When the reaction Ge-S + H2 → Ge-H + H-S of one molecule with one Ge-S bond in amorphous GeS2 (at one 2.26 Å bond picked as typical, with the attacked Ge bonded to 4 S, and the leaving S to 2 Ge at an angle of 83° to the bond) is calculated with PBE0-D3(BJ) on r2SCAN+rVV10 geometries (remark: barely checked against measurements; a learned potential made the glass; probably about 0.2 eV too low, to judge by coupled cluster on molecules), the transition-state energy (relative to the free gas and the empty glass) is 2.06 eV and the activation barrier (from the molecule's lowest state beside the bond) is 2.14 eV. We ran r2SCAN with half a core hole on an O atom (neighbours In at 2.05 Å (which has 4 O), In at 2.07 Å (5 O), In at 2.11 Å (5 O); 2.75 Å from the defect) at an O vacancy (charge 0; the missing O was bonded to 3 In; nearest metals In at 1.9 Å, In at 2.5 Å, In at 2.5 Å, In at 3.1 Å and In at 3.3 Å) in amorphous In-Zn oxide (In:Zn = 5:1) (1 eV broadening, energy scale calibrated to ZnO's measured peak) (remark: such values missed their lab check; a learned potential made the glass; it may ionize in a larger cell) and found that its peak energy of the O K-edge absorption (5th of 5 peaks) is 545.7 eV. We ran RPBE//r2SCAN+rVV10 on the reaction 1/2 I2(g) → I(surface) on rearranged form of bare C54-TiSi2(001), after adsorbing 11.5 I per nm² (1.57 nm² cell) (remark: not checked against measurements; a rebuilt layer, which a real surface needn't reach) and found that its mean reaction energy (from zero up to this coverage) is -0.73 eV and its mean reaction energy (from 7.7 per nm² up to this coverage) is -0.23 eV. We ran harmonic transition-state theory on r2SCAN+rVV10//rev-vdW-DF2 on the reaction Ir(C2H4)2(Cp)* → Ir(cyclo[CCHCHCHCH])(C2H4)2* + H* on Ir(111) precovered with 5.6 NH per nm² (1.61 nm² cell) (remark: the same calculation in rev-vdW-DF2 missed its lab check on clean surfaces' barriers; counts from the reactant's rearranged layer; the search may have missed a lower arrangement of the layer; may be too fast, as any rise to the separated fragments isn't counted) and found that its log10 of the reaction probability per collision from the gas (300 °C, if the layer doesn't block it) is -0.1. We ran HSE06 on r2SCAN+rVV10 geometries on a freestanding (001)-oriented Hf0.5Zr0.5O2 thin film 6 cation layers thick, cut from the ferroelectric orthorhombic Pca2_1 phase (polarization along c, alternating Hf and Zr planes, 1×2 supercell, 1 O²⁻ moved from the negative to the positive surface per 53 Å² cell) (remark: not checked against measurements; it may have no barrier to the lower form; rough, as the bare film leaves this phase; only metastable) and found that its energy change from the bare film (per pair of charges put on the faces, negative if favorable) is 3.069 eV. We ran ωB97M-V/SMD//B3LYP-D4 with no outer waters on aqueous [Ce(C6H15NO3)(H2O)5]³⁺ (capped square antiprismatic, doublet, ligand bound by 3 alcohol OH and 1 amine N, protonated at coordinated alcohol O ×3; ligand, in any protonation state: triethanolamine) and found that its intrinsic atomic orbital charge on Ce is 1.45 e, its intrinsic atomic orbital charge on the triethanolamine ligand is 0.73 e, its mean intrinsic atomic orbital charge per water ligand is 0.16 e, its intrinsic atomic orbital charge on the most positive H is 0.428 e and its spin population on Ce is 1.01. When Ir on Al's site in wurtzite AlN (P63mc) (charge -1, spin 3/2, about C3v symmetry, nucleus: Al with 4 N at 1.84 to 1.91 Å, 3.01 Å from the atom with the most spin, mean of 3 alike) is calculated with HSE (remark: the isotropic part lacks core polarization), the principal ²⁷Al hyperfine value (smallest in size) is 2.94 MHz, the principal ²⁷Al hyperfine value (middle in size) is 3.53 MHz and the principal ²⁷Al hyperfine value (largest in size) is 4.91 MHz. When Cr replacing B in zinc-blende BN (charge +1, spin 1, about Td symmetry, nucleus: N with 3 B at 1.56 Å and 1 Cr at 1.77 Å, 1.77 Å from the atom with the most spin, mean of 4 alike) is calculated with HSE, the net p spin on the atom (in its PAW sphere) is -0.034 electrons.